Calculated properties

When ordered Li₂Sn₀.₅Si₀.₅S₃ [Cm] is calculated with DFT-r2SCAN, the average of the 4 shortest interatomic distances from the Li site is 2.432 Å.